compound & symmetry & functional & remark & alloy formation enthalpy from the Pm parent compounds K$_{3}$RbAg$_{2}$Bi$_{2}$ and Na$_{3}$RbAg$_{2}$Bi$_{2}$ [meV atom⁻¹] \\
\hline
ordered K$_{0.5}$NaRb$_{0.5}$AgBi & No. 6 & WC & doubtful: it includes the strain energy of another functional's geometry & 14.32 \\